First-principles data

Within r2SCAN+rVV10, TaCl4F [I-4] is found to have a theoretical minimum direct band gap with spin-orbit coupling of 3.35 eV.
Within r2SCAN meta-GGA, InBiLi2Se4 [P2/m, no. 10] is found to have a theoretical minimum direct band gap with spin-orbit coupling of 1.40 eV.
Th2AcLiN4 [Cmcm, no. 63] was studied in r2SCAN meta-GGA, where its theoretical minimum direct band gap with spin-orbit coupling equals 0.93 eV.
Within r2SCAN+rVV10, BaTlBr3 [Cmcm, no. 63] is found to have a theoretical minimum direct band gap with spin-orbit coupling of 3.86 eV.
Within r2SCAN meta-GGA, Rb2HfW3O12 [R-3m] is found to have a theoretical minimum direct band gap with spin-orbit coupling of 2.89 eV.
Within r2SCAN+rVV10, SnBa3I8 [C222, no. 21] is found to have a theoretical minimum direct band gap with spin-orbit coupling of 3.28 eV.
Within r2SCAN meta-GGA, Lu4Te4O26S4 [P-1, no. 2] is found to have a theoretical minimum direct band gap with spin-orbit coupling of 4.22 eV.
Sr3Pa2MgP6 [C2/m] was studied in r2SCAN+rVV10, where its theoretical minimum direct band gap with spin-orbit coupling equals 1.20 eV.
Within r2SCAN meta-GGA, BaSnN2 [I-42d] is found to have a theoretical minimum direct band gap with spin-orbit coupling of 1.94 eV.
Sn3PoSe8 [R-3m, no. 166] was studied in r2SCAN+rVV10, where its theoretical minimum direct band gap with spin-orbit coupling equals 0.70 eV.
SbSeCl [Pnma, no. 62] was studied in r2SCAN+rVV10, where its theoretical minimum direct band gap with spin-orbit coupling equals 1.67 eV.
CsAcC2O6 [C2/c, no. 15] was studied in r2SCAN meta-GGA, where its theoretical minimum direct band gap with spin-orbit coupling equals 5.22 eV.
ScLiI4 [C2/m, no. 12] was studied in r2SCAN+rVV10, where its theoretical minimum direct band gap with spin-orbit coupling equals 1.51 eV.
In2Li2Te3Se [C2, no. 5] was studied in r2SCAN+rVV10, where its theoretical minimum direct band gap with spin-orbit coupling equals 1.68 eV.
AgLaTe2 [P2/m, no. 10] was studied in r2SCAN+rVV10, where its theoretical minimum direct band gap with spin-orbit coupling equals 1.43 eV.
SnRhTa [F-43m, no. 216] was studied in r2SCAN meta-GGA, where its theoretical minimum direct band gap with spin-orbit coupling equals 1.45 eV.
Pb2KRbF6 [Amm2, no. 38] was studied in r2SCAN meta-GGA, where its theoretical minimum direct band gap with spin-orbit coupling equals 3.71 eV.
Within r2SCAN+rVV10, C14H14Cl2N2O4Pt [C2/c] is found to have a theoretical minimum direct band gap with spin-orbit coupling of 2.07 eV.
Within r2SCAN+rVV10, Ba5Sb3H [I4/mcm, no. 140] is found to have a theoretical minimum direct band gap with spin-orbit coupling of 1.05 eV.
Sr4Sn2Se9 [Pbam] was studied in r2SCAN+rVV10, where its theoretical minimum direct band gap with spin-orbit coupling equals 1.05 eV.
Within r2SCAN+rVV10, HfSrTe3 [C2, no. 5] is found to have a theoretical minimum direct band gap with spin-orbit coupling of 1.26 eV.
Cs2Sc2HfTe6 [C2/m] was studied in r2SCAN+rVV10, where its theoretical minimum direct band gap with spin-orbit coupling equals 1.00 eV.
RbSe2IO8 [C2/m, no. 12] was studied in r2SCAN meta-GGA, where its theoretical minimum direct band gap with spin-orbit coupling equals 2.83 eV.
TlAgBe2F6 [C2/c] was studied in r2SCAN meta-GGA, where its theoretical minimum direct band gap with spin-orbit coupling equals 3.94 eV.
Within r2SCAN+rVV10, SrHfS3 (strontium hafnium sulfide) [C2/m, no. 12] is found to have a theoretical minimum direct band gap with spin-orbit coupling of 1.65 eV.
vacancy-ordered double perovskite rubidium hexabromotellurate was studied in r2SCAN+rVV10, where its theoretical minimum direct band gap with spin-orbit coupling equals 2.23 eV.
RbSbC2O6 [C2/c, no. 15] was studied in r2SCAN meta-GGA, where its theoretical minimum direct band gap with spin-orbit coupling equals 4.83 eV.
SnAg2K2Te4 [Fmm2, no. 42] was studied in r2SCAN+rVV10, where its theoretical minimum direct band gap with spin-orbit coupling equals 0.56 eV.
Within r2SCAN+rVV10, IrTh6Cl15 [Im-3m, no. 229] is found to have a theoretical minimum direct band gap with spin-orbit coupling of 1.02 eV.
spinel Rb2HgC4N4 was studied in r2SCAN+rVV10, where its theoretical minimum direct band gap with spin-orbit coupling equals 6.35 eV.
Within r2SCAN+rVV10, Sn2BaS3 [Pm, no. 6] is found to have a theoretical minimum direct band gap with spin-orbit coupling of 0.95 eV.
KI [Pm-3m] was studied in r2SCAN+rVV10, where its theoretical minimum direct band gap with spin-orbit coupling equals 4.15 eV. Measurements on KI (B1 (NaCl-type), Fm-3m) find a band gap of 6.2 eV.